Simulation summary

NiIn2 in P-3m1 by PBE => softest optical mode frequency at q = 0 (negative if unstable) 60.43 cm^-1